Simulation summary

| Crystal | Space group | Method | Computed E_gap [eV] |
|---|---|---|---|
| Zr2Tl2B | P-3m1, trigonal | r²SCAN | 0.0 |